Calculated properties

crystal & symmetry & method & mean atomic volume [Å³ per atom] \\
\hline
Ir$_3$NiW$_4$ & Amm2, no. 38 & r²SCAN & 14 \\
BiAuK$_2$ & Cmcm, no. 63 & r²SCAN & 35 \\